GGA-PBEsol gives the band of the free O-H stretch of hydrogen-bonded OH2 bonded to Y (one mode per cell) at the reacting site before the step Y-O-H* + HfCl4 → Y-O-HfCl3* + HCl (earlier: YCp3 binds at O-H and loses Cp as CpH, then H2O replaces the grafted group's Cp with OH, releasing CpH (twice)) on α-cristobalite SiO2(101) with 4.9 single silanols per nm² (1.6 nm² cell) (remark: not checked against measurements; one OH had gained or lost an atom beforehand, which the equation doesn't show) an IIR per cell (E ⊥ surface) of 45 km/mol.